First-principles data

According to r2SCAN+rVV10, BaPtH3 (C2/c) has a change of the mean refractive index with pressure of 35.42 10⁻³ per GPa, a largest stress-optic coefficient of 85.5 per TPa, a largest acousto-optic figure of merit for longitudinal sound of 126.98 10⁻¹⁵ s³/kg and a largest Brillouin figure n⁷p²/ρv of 1955.2 10⁻⁹ m² s/kg.
According to DFT (r2SCAN), ScTa₃C₄ (Pm-3m) has a bulk modulus of 302 GPa.
At the an optimally tuned hybrid with spin-orbit coupling level, TlAlSe₃ (Cc) shows a theoretical band gap of 1.67 eV.
According to DFT-PBEsol, Na₄Pd₂O (P4/nmm) has a phonon-limited resistivity at 300 K along the best direction of 7.67 μΩ cm, a ratio of the highest to the lowest resistivity by direction of 25.51, a phonon-limited resistivity at 77 K by Ziman's formula of 2.32 μΩ cm, a rise of the phonon-limited resistivity with temperature at 300 K of 0.347 % per K, a Drude lifetime of the electrons at 300 K of 20.4 fs and a plasma energy in PBEsol of 4.61 eV.
At the HSE06+D3 level, KPbLaSn₂Te₅ (R3m) shows a volume of 33.5 Å³ per atom.
At the r2SCAN+rVV10 level, MgSi(BO₃)F₃ (R3) shows a net moment of 0.00 μB per atom.
According to DFT (r2SCAN), CoBe₄ (I4/m) (spin-orbit: if heavy) has a phonon-limited resistivity at 300 K along the best direction in r2SCAN, with any correction for spin-orbit coupling of 23.79 μΩ cm, a ratio of the highest to the lowest resistivity by direction in r2SCAN, with any correction for spin-orbit coupling of 1.08, a phonon-limited resistivity at 77 K by Ziman's formula in r2SCAN, with any correction for spin-orbit coupling of 2.06 μΩ cm, a rise of the phonon-limited resistivity with temperature at 300 K in r2SCAN, with any correction for spin-orbit coupling of 0.450 % per K, a Drude lifetime of the electrons at 300 K in r2SCAN, with any correction for spin-orbit coupling of 10.1 fs and a plasma energy in r2SCAN, with any correction for spin-orbit coupling of 4.47 eV.
According to hybrid DFT (HSE06), ordered K₀.₅Na₀.₅AlTe₂ (P4/mcc) has a theoretical band gap of 2.16 eV.
At the hybrid DFT (HSE06) level, Hg₃HfTe₂Br₆ (P-3m1) shows a theoretical band gap of 3.34 eV.
According to DFT (r2SCAN), Mg₄Ti₂Ta₃N₉ (P-3m1) has a bulk modulus of 235 GPa.
At the r2SCAN+rVV10 level, Ta₅Sb₃As (Cm) shows an energy of formation of -0.32 eV per atom.
According to r2SCAN, from the Fermi surface, half-Heusler TaCoSb has a mean plasma frequency of 4.18 eV.